First-principles data

## ordered Sc0.5Al0.5N (P-4m2), neutral Al monovacancy, 32-atom cell
DFT-PBEsol results
net magnetic moment of the simulation cell (spin only): 3 μ_B
highest spin moment of any atom: 0.392 μ_B

## In (R-3m), (10-10) surface, 9.3 Å film
WC results
calculated Eg: 0.0 eV
expt.: bulk In (I4/mmm): band gap = 0 eV (a metal, no gap)

## ScGaAl2P4(110) slab (P4/mmm), 12.9 Å film
DFT-r2SCAN results
work function: 4.6 eV

## SbGaSe2Te (R3m), two-dimensional structure, 2 layers
DFT (LDA) results
remark: doubtful
work function: 4.4 eV

## YNi2B2C (I4/mmm)
DFT-PBE results
lattice parameter along the a axis: 3.545 Å
c lattice constant: 10.41 Å
expt.: a = 3.526 Å (298 K)

## GaAlN2 (P3m1), (11-20) surface, 4.7 Å film
HSE06@PBE results
ionization potential: 6.3 eV

## t-Se, substitutional Bi impurity, 3.7% Bi
PBE+D3(BJ) results
remark: doubtful
net magnetic moment of the simulation cell (spin only): 0.170 μ_B
highest spin moment of any atom: 0.026 μ_B

## In2SiGeO7 (Imma)
DFT (LDA) results
remark: doubtful: it includes the strain energy of another functional's geometry
formation energy per atom: -2.3 eV/atom